Simulation summary

| Crystal | Space group | Functional | Result |
|---|---|---|---|
| Au6Mg | P4/mmm | r2SCAN | ⟨q_Bader⟩(Mg) 1.66 e; ⟨q_Bader⟩(Au) -0.28 e |
| GaRhMn | P63/mmc | r2SCAN | ⟨q_Bader⟩(Mn) 0.71 e; ⟨q_Bader⟩(Rh) -0.96 e; ⟨q_Bader⟩(Ga) 0.25 e |
| La6CuIn3 | Pnnm | r2SCAN | ⟨q_Bader⟩(La) 1.07 e; ⟨q_Bader⟩(Cu) -1.58 e; ⟨q_Bader⟩(In) -1.61 e |
| NiAu3Zn | Cmcm | r2SCAN | ⟨q_Bader⟩(Ni) 0.28 e; ⟨q_Bader⟩(Au) -0.32 e; ⟨q_Bader⟩(Zn) 0.69 e |
| Y6NiSi2S14 | P3 | r2SCAN | ⟨q_Bader⟩(Y) 2.05 e; ⟨q_Bader⟩(Ni) 0.83 e; ⟨q_Bader⟩(Si) 2.72 e; ⟨q_Bader⟩(S) -1.33 e |
| In5Ru6Ta | Cmmm | r2SCAN | ⟨q_Bader⟩(Ta) 1.43 e; ⟨q_Bader⟩(Ru) -0.70 e; ⟨q_Bader⟩(In) 0.55 e |
| La2O2CN2 | P63/mmc | r2SCAN | ⟨q_Bader⟩(La) 2.14 e; ⟨q_Bader⟩(C) 1.71 e; ⟨q_Bader⟩(O) -1.36 e; ⟨q_Bader⟩(N) -1.63 e |
| Sb2P3O12 | R-3 | r2SCAN | ⟨q_Bader⟩(Sb) 2.98 e; ⟨q_Bader⟩(P) 3.90 e; ⟨q_Bader⟩(O) -1.47 e |
| Sn5Rh3Li | Pbcm | r2SCAN | ⟨q_Bader⟩(Li) 0.86 e; ⟨q_Bader⟩(Rh) -0.87 e; ⟨q_Bader⟩(Sn) 0.35 e |
| KTl2NiBr6 | P21/c | r²SCAN+U+rVV10 | ⟨q_Bader⟩(K) 0.83 e; ⟨q_Bader⟩(Tl) 0.77 e; ⟨q_Bader⟩(Ni) 1.04 e; ⟨q_Bader⟩(Br) -0.57 e |
| Ca2Sr9Ba4 | P-1 | r2SCAN | ⟨q_Bader⟩(Ba) 0.28 e; ⟨q_Bader⟩(Sr) 0.07 e; ⟨q_Bader⟩(Ca) -0.87 e |
| Cu2YCeO2Te2 | P4mm | r2SCAN | ⟨q_Bader⟩(Ce) 1.97 e; ⟨q_Bader⟩(Y) 2.15 e; ⟨q_Bader⟩(Cu) 0.24 e; ⟨q_Bader⟩(O) -1.39 e; ⟨q_Bader⟩(Te) -0.90 e |
| Pt2Ca2O7 | Fd-3m | r2SCAN | ⟨q_Bader⟩(Ca) 1.60 e; ⟨q_Bader⟩(Pt) 1.84 e; ⟨q_Bader⟩(O) -0.98 e |
| Sc6GeSb2Se3 | C2/m | r2SCAN | ⟨q_Bader⟩(Sc) 1.60 e; ⟨q_Bader⟩(Ge) -1.96 e; ⟨q_Bader⟩(Sb) -1.62 e; ⟨q_Bader⟩(Se) -1.47 e |
| ZnIrRhSc | F-43m | r2SCAN | ⟨q_Bader⟩(Sc) 1.60 e; ⟨q_Bader⟩(Rh) -0.74 e; ⟨q_Bader⟩(Ir) -1.27 e; ⟨q_Bader⟩(Zn) 0.40 e |
| C8H7KS2 | P21/c | r²SCAN+rVV10 | ⟨q_Bader⟩(K) 0.83 e; ⟨q_Bader⟩(C) -0.10 e; ⟨q_Bader⟩(H) 0.05 e; ⟨q_Bader⟩(S) -0.20 e |